{"formula": "free-standing (11-20) film of 5 cation layers cut from hexagonal (P-3m1) La2O3", "case": "Miller indices referred to a 3.9 × 3.9 × 6.1 Å cell, clean surface", "xc": "r²SCAN+rVV10", "remark": "not checked against measurements; the k-mesh can miss a band edge", "mean ionization potential (IP) of the top and bottom surfaces [eV]": 4.07, "mean electron affinity of the two faces [eV]": 0.94, "theoretical energy gap (counting any surface states) [eV]": 3.13}
{"formula": "freestanding HfO2 membrane with (010) faces and 6 cation layers, derived from the monoclinic P21/c polymorph", "case": "bare slab subjected to a biaxial strain of +3%", "xc": "r²SCAN+rVV10", "remark": "the same calculation in HSE06 missed its lab check; the k-mesh can miss a band edge", "bulk-referenced ionization potential (average of the two surfaces) [eV]": 8.25}
{"formula": "Pca2_1 ZrO2 (111) slab in vacuum (4 cation layers)", "case": "polar c axis, 46 Å² surface cell with 4 H2O adsorbed per face and 1 H⁺ moved from the P+ face to the P− face", "xc": "r²SCAN+rVV10", "remark": "not checked against measurements; some molecules are loosely bound and turn easily; sensitive to the arrangement of H; the k-mesh can miss a band edge", "ionization energy at the positive polar face [eV]": 6.34, "ionization energy (IE) at the face with negative polarization charge [eV]": 5.54, "P+ surface electron affinity [eV]": 1.83, "electron affinity (negative polarization face) [eV]": 1.03, "theoretical energy gap (counting any surface states) [eV]": 4.51}
{"formula": "Pca2_1 Hf0.5Zr0.5O2 (111) slab in vacuum (5 cation layers)", "case": "[001] polar axis, alternating Hf/Zr cation planes, F⁻ adsorption on the positive face and F-for-O substitution on the negative face, 3 of each per 91 Å² (1×2) cell", "xc": "one-shot HSE06 on r²SCAN+rVV10 orbitals and geometries", "remark": "this method missed its lab check; the k-mesh can miss a band edge", "bulk-referenced ionization potential of the positively polarized surface [eV]": 7.98, "ionization energy from the bulk VBM at the negative polar surface [eV]": 7.38}
{"formula": "Pca2_1 Hf0.5Zr0.5O2 (001) slab in vacuum (6 cation layers)", "case": "polar axis c, Hf and Zr in alternate planes, 1×2 cell, with 2 × (OH⁻ added on the positive face and H⁺ added on the negative face), doped with 1 La for Hf and 1 interstitial H per 53 Å² cell, dopants in the outermost cation layer at the polarization's positive face", "xc": "r²SCAN+rVV10", "remark": "not checked against measurements; sensitive to the arrangement of H; the k-mesh can miss a band edge", "ionization energy at the positive polar face [eV]": 6.15, "ionization energy (IE) at the face with negative polarization charge [eV]": 5.73, "P+ surface electron affinity [eV]": 2.11, "electron affinity (negative polarization face) [eV]": 1.68, "theoretical energy gap (counting any surface states) [eV]": 4.05}
{"formula": "Pca2_1 Hf0.5Zr0.5O2 (001) slab in vacuum (6 cation layers)", "case": "polar axis c, Hf and Zr in alternate planes, 1×2 cell, with 2 × (OH⁻ added on the positive face and H⁺ added on the negative face), doped with 1 Sr for Hf and 1 O vacancy per 53 Å² cell, dopants in the outermost cation layer at the polarization's positive face", "xc": "one-shot HSE06 on r²SCAN+rVV10 orbitals and geometries", "remark": "not checked against measurements; includes a lasting rearrangement of the host; sensitive to the arrangement of H; the k-mesh can miss a band edge", "ionization energy at the positive polar face [eV]": 7.82, "ionization energy (IE) at the face with negative polarization charge [eV]": 6.29, "P+ surface electron affinity [eV]": 2.84, "electron affinity (negative polarization face) [eV]": 1.32, "theoretical energy gap (counting any surface states) [eV]": 4.98}
{"formula": "unsupported GaN(110) film (NaCl structure, Fm-3m, 16 cation layers)", "case": "clean surface", "xc": "one-shot HSE06 on r²SCAN+rVV10 orbitals and geometries", "remark": "not checked against measurements; the k-mesh can miss a band edge", "mean ionization potential (IP) of the top and bottom surfaces [eV]": 6.05, "mean electron affinity of the two faces [eV]": 3.89, "theoretical energy gap (counting any surface states) [eV]": 2.16}
{"formula": "a free-standing (0001) film of 5 cation layers cut from layered hexagonal (P63/mmc) ZnO", "case": "indexed on a 3.4 × 3.4 × 4.4 Å cell, bare", "xc": "one-shot HSE06 on r²SCAN+rVV10 orbitals and geometries", "remark": "this method missed its lab check; the k-mesh can miss a band edge", "bulk-referenced ionization potential (average of the two surfaces) [eV]": 6.69}
{"formula": "anatase TiO2 (100) (bulk I41/amd, free-standing slab, 8 cation layers)", "case": "2 by 1 cell, each surface having taken up 2 NH3 for every 72 Å²", "xc": "one-shot HSE06 on r²SCAN+rVV10 orbitals and geometries", "remark": "this method missed its lab check; sensitive to the arrangement of H; the k-mesh can miss a band edge", "bulk-referenced ionization potential (average of the two surfaces) [eV]": 6.85}
{"formula": "free-standing (0001) film of 6 cation layers cut from layered hexagonal (P63/mmc) AlN", "case": "Miller indices referred to a 3.3 × 3.3 × 4.1 Å cell, clean surface", "xc": "one-shot HSE06 on r²SCAN+rVV10 orbitals and geometries", "remark": "not checked against measurements; the k-mesh can miss a band edge", "mean ionization potential (IP) of the top and bottom surfaces [eV]": 6.14, "mean electron affinity of the two faces [eV]": 1.49, "theoretical energy gap (counting any surface states) [eV]": 4.65}